Q: What does r²SCAN+U give for CoGeF8 [P-43m] (remark: the magnetic order is undecided)?
A: The total magnetic moment per atom is 0.50 μB/atom.

Task: estimate the DFT (LDA) result for PbTiO3 [Pm-3m].
Answer: total magnetic moment per atom 0.00 μB/atom

Task: estimate the r²SCAN+rVV10 result for Mg3ZnS4 [Cmmm].
Answer: total magnetic moment per atom 0.00 μB/atom

Task: estimate the DFT-r2SCAN result for CaCoNi4 [P6/mmm].
Answer: total magnetic moment per atom 0.64 μB/atom

Task: estimate the DFT-r2SCAN result for YAlGe [Cmcm].
Answer: total magnetic moment per atom 0.00 μB/atom

Task: estimate the r²SCAN+rVV10 result for KTh2Se6 [Immm].
Answer: total magnetic moment per atom 0.00 μB/atom

Q: What does DFT-PBE give for β-silver cadmium iodide [I-4]?
A: The total magnetic moment per atom is 0.00 μB/atom.

Task: estimate the DFT-PBE result for PbNb2S2 [P-3m1].
Answer: total magnetic moment per atom 0.00 μB/atom

Q: What does DFT-r2SCAN give for Dy4MgBi5 [P-3m1] (remark: 4f moments left out)?
A: The total magnetic moment per atom is 0.00 μB/atom.

Q: What does DFT-r2SCAN give for K2Sr2W3O12 [C222]?
A: The total magnetic moment per atom is 0.00 μB/atom.

Task: estimate the r²SCAN0 result for RbLi4F5 [P4/nmm].
Answer: total magnetic moment per atom 0.00 μB/atom

Q: What does DFT-r2SCAN give for B11 TiAg?
A: The total magnetic moment per atom is 0.00 μB/atom.

Q: What does r²SCAN+rVV10 give for SmYN2 [R-3m] (remark: 4f moments left out)?
A: The total magnetic moment per atom is 0.00 μB/atom.

Task: estimate the r²SCAN+rVV10 result for cesium tetrafluoromanganate(II) [I4/mmm].
Answer: total magnetic moment per atom 0.00 μB/atom

Q: What does DFT-r2SCAN give for Ga4AlN5 [P63mc]?
A: The total magnetic moment per atom is 0.00 μB/atom.

Task: estimate the r²SCANh result for Ac3BN4 [R-3c].
Answer: total magnetic moment per atom 0.00 μB/atom

Task: estimate the DFT-PBE result for RhAl3 [Pm-3n].
Answer: total magnetic moment per atom 0.00 μB/atom

Task: estimate the DFT-r2SCAN result for lithium aluminum disulfide [P212121].
Answer: total magnetic moment per atom 0.00 μB/atom

Task: estimate the DFT-r2SCAN result for SrCuAl2 [Cmcm].
Answer: total magnetic moment per atom 0.00 μB/atom

Q: What does DFT-r2SCAN give for Cu2FeO4 [Fd-3m]?
A: The total magnetic moment per atom is 0.29 μB/atom.

Task: estimate the DFT-r2SCAN result for KRh6Ge4 [P-6m2].
Answer: total magnetic moment per atom 0.00 μB/atom

Q: What does DFT-r2SCAN give for Zn2InGaO5 [P63/mmc]?
A: The total magnetic moment per atom is 0.00 μB/atom.

Q: What does r²SCAN+rVV10 give for calcium hydride iodide [P4/nmm]?
A: The total magnetic moment per atom is 0.00 μB/atom.

Q: What does DFT-r2SCAN give for Rb5OCl3 [P4/mmm]?
A: The total magnetic moment per atom is 0.00 μB/atom.